Calculated properties

## MgCd2(PO4)2 (P-1)
r2SCAN shifted to the HSE06 gap results
refractive index n at 51° from [100] (λ = 589 nm): 1.69
refractive index for 589 nm light polarised at an angle of 32° to the b-axis: 1.70
principal refractive index at 589 nm (axis inclined 47° to c): 1.71

## InSbO4 (P2_1/c)
r2SCAN shifted to the HSE06 gap results
principal refractive index at 589 nm (axis inclined 32° to c): 1.97
refractive index at 589 nm for light polarized along b: 1.98
refractive index n at 53° from [100] (λ = 589 nm): 2.04

## SiC (P4_2/mnm)
r2SCAN shifted to the HSE06 gap results
n⊥c (λ = 589 nm): 2.56
c-axis refractive index at 589 nm: 2.50
observed: SiC (6H, P63mc): refractive index 2.55 (in the basal plane, 300 K, infrared), refractive index 2.68 (at 620 nm, along c, 293 K)

## PbPtH2F8 (C2/m)
r2SCAN+rVV10 shifted to the HSE06 gap results
refractive index at 589 nm for light polarized along b: 1.64
real part of the refractive index for E ∥ a at 589 nm: 1.66
refractive index along c* at a wavelength of 589 nm: 1.76

## K4WO5 (P-1)
r2SCAN shifted to the HSE06 gap results
refractive index for 589 nm light polarised at an angle of 31° to the b-axis: 1.75
principal refractive index at 589 nm (axis inclined 15° to c): 1.78
refractive index n at 38° from [100] (λ = 589 nm): 1.82

## Ba3Mo2O2(PO4)4 (P-1)
r2SCAN+U shifted to the HSE06 gap results
refractive index n at 22° from [100] (λ = 589 nm): 1.80
principal refractive index at 589 nm (axis inclined 16° to c): 1.83
refractive index for 589 nm light polarised at an angle of 7° to the b-axis: 1.93

## C14H9IN2 (P-1)
r2SCAN+rVV10 shifted to the HSE06 gap results
refractive index n at 28° from [100] (λ = 589 nm): 1.63
refractive index for 589 nm light polarised at an angle of 22° to the b-axis: 2.04
principal refractive index at 589 nm (axis inclined 26° to c): 2.61

## C3H10NO3P (P2_1)
r2SCAN+rVV10 shifted to the HSE06 gap results
refractive index at 589 nm for light polarized along b: 1.57
principal refractive index at 589 nm (axis inclined 29° to c): 1.57
refractive index n at 44° from [100] (λ = 589 nm): 1.60